r2SCAN ΔSCF gives an O atom (neighbours Ga at 1.93 Å (which has 4 O), Zn at 1.93 Å (4 O), In at 2.10 Å (5 O), Zn at 2.34 Å (5 O); H at 2.04 Å; 1.78 Å from the defect) at an O vacancy holding one H (charge -1; as H on metal; the missing O was bonded to 1 In, 1 Ga and 2 Zn; nearest metals Ga at 1.2 Å, Ga at 1.7 Å, Ga at 2.8 Å, Zn at 3.0 Å and In at 3.3 Å) in a-InGaZnO4 (cooling rate 3 K/ps) (remark: not checked against measurements; a learned potential made the glass; it may ionize in a larger cell; metals trap two of the electrons, and in HSE06 such forms are almost never as stable as charge +1; without the cell's charged background, about 0.2 eV higher per unit of positive charge) a core-level O 1s binding-energy shift (relative to its element's mean in the defect-free film) of -0.72 eV.